Calculated properties

Compound, Space group, Case, Functional, Remark, Result
cesium sodium iron chloride Cs2NaFeCl6, "I4/mmm, No. 139", "S on the Cl site, 1 of 18 replaced", DFT (r2SCAN), -, net magnetic moment of the simulation cell (spin only) 14 μ_B; largest on-site spin moment 4.068 μ_B
barium iron silicide BaFeSi3, -, "film, in (100) orientation,, slab thickness of about 8 Å, indexed in the ordered cell, Fe atoms nearest the surface replaced with Co", hybrid DFT (HSE06), -, electronic density of states near the Fermi level (within about 0.2 eV) 0.380 states/eV per atom
Ga6Se5S, -, 2D form, DFT (r2SCAN), doubtful, EA 3.62 eV
lanthanum platinum rhodium germanide LaPtRhGe2, "P4/nmm, No. 129", -, DFT-PBEsol, -, frequency of the lowest Γ-point optical mode (negative values denote imaginary frequencies) 68.13 cm^-1
iron nitride Fe2N, "P-31m, No. 162", "Al on the Fe site, x_Al = 16.7%", DFT-PBEsol, -, electron spin polarization in an energy window around E_F -27.41 %; net magnetic moment of the simulation cell (spin only) 3.601 μ_B; largest on-site spin moment 1.217 μ_B
Pt8Ni intermetallic, "I4/mmm, No. 139", "(100) surface plane, 8.2 Å slab", DFT (r2SCAN), doubtful, WF 5.19 eV
Mg5Ag4Cu, P4/mmm, -, DFT (r2SCAN), doubtful, electronic density of states near the Fermi level (within about 0.4 eV) 0.255 states/eV per atom
Y2PdAu3Ga4 intermetallic, "P-4m2, No. 115", "neutral Au vacancy defect (4-fold site), supercell of 30 atoms", optPBE-vdW, -, electronic density of states near the Fermi level (within about 0.4 eV) 0.472 states/eV per atom